Computed values

| Crystal | Symmetry | Case | Method | Remark | Result | experimental value |
|---|---|---|---|---|---|---|
| orthorhombic Cd2FeHgTe4 | Pmm2, No. 25 | +2.25% [010] uniaxial strain | HSE06 hybrid DFT | - | largest local spin magnetic moment μ_spin 3.639 Bohr magnetons; strain-induced change in total energy 2.255 meV/atom; axial stress under uniaxial loading (tensile positive) 0.948 GPa | - |
| Ni2V2O7 | C2/c | - | PBEsol0 | not the ground state | largest local spin magnetic moment μ_spin 1.710 Bohr magnetons | - |
| hexagonal Cu2VGaO4 | P-6m2, No. 187 | - | HSE06 hybrid DFT | - | largest local spin magnetic moment μ_spin 1.851 Bohr magnetons | - |
| tetragonal UAuSb2 | P4/nmm, No. 129 | ε_biax = +1% in the (001) plane | HSEsol | doubtful: the result may have an error that comes from the set-up or the analysis | largest local spin magnetic moment μ_spin 2.255 Bohr magnetons | - |
| rhombohedral KErO2 | R-3m, No. 166 | +1.6% [0001] uniaxial strain | vdW-DF2 | doubtful: the cells may be in different spin or electronic states, so their differences needn't come from the stated change | largest local spin magnetic moment μ_spin 2.876 Bohr magnetons | - |
| tetragonal CoPd3 | P4/nmm, No. 129 | - | HSE06 hybrid DFT | doubtful | largest local spin magnetic moment μ_spin 2.278 Bohr magnetons | CoPd3 (phase not stated): ordered moment 2 μB (for Co, neutron diffraction) |
| Pu2O3 | P-3m1 | +3.6% uniaxial strain along [11-20] | SOGGA11 | - | largest local spin magnetic moment μ_spin 4.941 Bohr magnetons | unstrained Pu2O3 (β, hexagonal La2O3 type, P-3m1): ordered moment 0.85 μB (for Pu) |
| NiB2O4 | C2/c | spins up-up-down-down | DFT (PBEsol) | - | largest local spin magnetic moment μ_spin 1.583 Bohr magnetons; total energy relative to the ferromagnetically initialised calculation -0.200 meV per Ni atom | - |
| orthorhombic ErSeBr | Pmmn, No. 59 | at the lattice parameters of ErSeI | HSE06+D3(BJ) | - | largest local spin magnetic moment μ_spin 2.995 Bohr magnetons | - |
| Zn7CuO8 | P4/mmm | -2% biaxial strain in the (110) plane | HSE06 hybrid DFT | - | largest local spin magnetic moment μ_spin 0.781 Bohr magnetons | - |
| monoclinic UZr2O6 | C2/m, No. 12 | - | PBEsol+SOC | - | largest local spin magnetic moment μ_spin 1.618 Bohr magnetons; largest orbital moment magnitude on any atom 2.984 Bohr magnetons | - |
| trigonal InSnCrCl6 | P3, No. 143 | +4.5% shear deformation between [1-100] and [11-20] | rVV10 | - | largest local spin magnetic moment μ_spin 2.702 Bohr magnetons; strain-induced change in total energy 1.992 meV/atom; shear stress 0.566 GPa | - |
| monoclinic BaTi2InO6 | Cm, No. 8 | at the lattice parameters of BaTi2AlO6 | r2SCAN meta-GGA | - | largest local spin magnetic moment μ_spin 0.731 Bohr magnetons | - |
| URuGa5 | P4/mmm | - | HSE06 hybrid DFT | not the ground state; doubtful | largest local spin magnetic moment μ_spin 2.087 Bohr magnetons | - |
| rhombohedral CdMn3Se2Te2 | R3m, No. 160 | at 1 GPa | HISS | not the ground state | largest local spin magnetic moment μ_spin 4.638 Bohr magnetons | - |
| CrBO4 | I-4 | - | r²SCAN-L | - | largest local spin magnetic moment μ_spin 0.970 Bohr magnetons; median optical transition energy 4.162 eV | - |
| monoclinic chromium selenide bromide | C2/m, No. 12 | ↑↑ spin arrangement | HSE06 hybrid DFT | - | largest local spin magnetic moment μ_spin 3.269 Bohr magnetons | - |
| tetragonal DyCuOSe | P4/nmm, No. 129 | - | r2SCAN meta-GGA | - | largest local spin magnetic moment μ_spin 4.797 Bohr magnetons | - |
| Sr3HfTiMnO9 | P3m1 | - | DD-r²SCANH | - | largest local spin magnetic moment μ_spin 2.884 Bohr magnetons | - |
| hexagonal BaNi4O7 | P6_3/m, No. 176 | at the lattice parameters of BaFe4O7 | HSE06 hybrid DFT | doubtful | largest local spin magnetic moment μ_spin 1.861 Bohr magnetons | - |
| tetragonal LaCo2GeSb | P4/nmm, No. 129 | at the lattice parameters of LaAg2GeSb | r2SCAN meta-GGA | - | largest local spin magnetic moment μ_spin 2.154 Bohr magnetons | - |
| Ni4B | R-3m | - | PBEsol+SOC | - | largest local spin magnetic moment μ_spin 0.362 Bohr magnetons; largest orbital moment magnitude on any atom 0.056 Bohr magnetons | - |
| CsMnBr3 | P63/mmc | +1% biaxial strain in the (0001) plane | PBEsol+U | not the ground state | largest local spin magnetic moment μ_spin 4.641 Bohr magnetons; strain-induced change in total energy 0.653 meV/atom; average in-plane stress (tensile positive) 0.314 GPa | unstrained CsMnBr3 (CsNiCl3 type, P63/mmc): ordered moment 3.5 μB (for Mn, 4.5 K) |
| tetragonal Zn2CrSe4 | P-42m, No. 111 | - | M06-SX | - | largest local spin magnetic moment μ_spin 2.771 Bohr magnetons | - |